DFT results

Within hybrid DFT (HSE06), O vacancy with added F near the amorphous ZrO$_2$/amorphous Al$_2$O$_3$ interface (a-Al$_2$O$_3$ side of interface 1, d = 1.9 Å) (remark: one site in one model; a lower structure may be missing; not checked against measurements) is found to have a binding energy of F relative to interstitial F at 5.5 Å into the amorphous Al$_2$O$_3$, positive for bound, E$_F$ at the a-ZrO$_2$ VBM of 0.83 eV and a binding energy of F relative to interstitial F at 5.5 Å into the amorphous Al$_2$O$_3$, positive for bound, E$_F$ at the a-ZrO$_2$ midgap of 0.83 eV.